Calculated properties

WGeSi [Ibam]
functional: MACE-MPA-0 (machine-learned potential)
bulk modulus: 234 GPa

HgCd5S6 [P3m1, #156]
functional: HSE06@PBE
calculated max. energy gap near E_F: 1.625 eV
calculated highest occupied to lowest unoccupied eigenvalue gap: 1.625 eV

AuAg [R-3m, #166], In incorporated on the Ag sublattice (In_Ag), 1-in-16 replacement
functional: DFT-PBEsol
substitutional energy: -0.3 eV

rock-salt AgCl [Fm-3m]
functional: DFT-PBE
formation energy per atom: -0.5 eV atom⁻¹
experiment: formation enthalpy = -127 kJ/mol, or -0.658 eV/atom (cubic, 293 K)

tetragonal TlS [I4/mcm, #140]
functional: DFT (r2SCAN)
a-axis length: 7.877 angstrom
c-axis lattice parameter: 6.900 angstrom
experiment: a = 7.79, c = 6.8 Å (TlSe type (B37), tetragonal, X-ray diffraction)

Ta3NbC4 [C2/m], (010) surface, 7.9 Å film
functional: DFT-PBEsol
surface energy γ: 3.7 J/m²

ZnCdCl4 [C2/m, #12]
functional: HSE06@PBE
calculated direct band gap: 5.142 eV

TaMnGe4 [C2/m], (100) surface, 8.2 Å film
functional: DFT-PBEsol
avg. NN distance r_NN: 2.596 angstrom
film thickness measured between the outermost atomic centers: 6.744 angstrom
shortest interatomic distance d_min: 2.533 angstrom

HfC [P6_3mc, #186], neutral Hf monovacancy (V_Hf) (site 2 of 2), periodic cell with 32 atoms
functional: revPBE
calculated max. energy gap near E_F: 0.703 eV
calculated highest occupied to lowest unoccupied eigenvalue gap: 0.072 eV

PtPdSe2S2, two-dimensional crystal
functional: DFT (r2SCAN)
ionization energy: 5.5 eV

Pt4PdNiGe3 [Pm, #6]
functional: AM05
remark: doubtful: it includes the strain energy of another functional's geometry
formation energy per atom: -0.4 eV atom⁻¹

tetragonal LaC2 [I4/mmm, #139], Y incorporated on the La sublattice (Y_La), 1-in-8 replacement
functional: MACE-MPA-0 (machine-learned potential)
substitutional energy: 0.2 eV

NbMnP [Pnma], (010) surface, 3.6 Å film
functional: DFT (LDA)
DOS near E_F (about ±0.2 eV): 0.976 states/eV per atom
spin polarisation in the vicinity of the Fermi level: 12.32 %
highest spin moment of any atom: 1.294 μB

corundum-type In2O3 [R-3c], (0001) surface, 4.9 Å film
functional: DFT-PBEsol
surface energy γ: 1.2 J/m²

Bi2Te3 [R-3m, #166], two-dimensional crystal, 3-layer slab
functional: PBE+D3(BJ)
electron affinity χ: 4.4 eV
experiment: Bi2Te3 (R-3m): electron affinity = 5.2 eV

HfCrCuSe4 [P2/m, #10], neutral interstitial Se (Se_i), periodic cell with 28 atoms
functional: DFT (r2SCAN)
net spin magnetization integrated over the cell: 12 μB
highest spin moment of any atom: 3.060 μB

ZnMg7O8 [P2/m, #10]
functional: revPBE+D3(BJ)
calculated max. energy gap near E_F: 3.950 eV
calculated highest occupied to lowest unoccupied eigenvalue gap: 3.950 eV

AlIn5As2Sb4 [P3m1, #156], Si incorporated on the Sb sublattice (Si_Sb) (site 3 of 4), 1-in-16 replacement
functional: DFT-PBE
substitutional energy: 0.9 eV

GaMg2Be9 [P-62m, #189]
functional: DFT (LDA)
calculated electronic band gap: 0.0 eV

MnTi2Ca2O8(110) [C2/m, #12], film 15.6 angstroms in thickness
functional: optB88-vdW
ionization energy: 5.5 eV

A-La2O3, N incorporated on the O sublattice (N_O) (6-fold site), 1-in-18 replacement
functional: PBE0@PBE
remark: doubtful
calculated max. energy gap near E_F: 2.656 eV
experiment: undoped La2O3 (P-3m1): band gap = 5.7 eV

BaSi2 [P6/mmm, #191], neutral interstitial Si (Si_i), 36-atom simulation cell, Ba-rich chemical potentials
functional: DFT-PBEsol
E_form: 4.1 eV

Ni3Sn2Sb2 [C2/m], (001) surface, 15.4 Å film
functional: DFT-PBEsol
avg. NN distance r_NN: 2.556 angstrom
film thickness measured between the outermost atomic centers: 13.45 angstrom
shortest interatomic distance d_min: 2.441 angstrom

BP, Si incorporated on the B sublattice (Si_B) in a sheet, 1-in-16 replacement
functional: optB86b-vdW
remark: doubtful
net spin magnetization integrated over the cell: 1 μB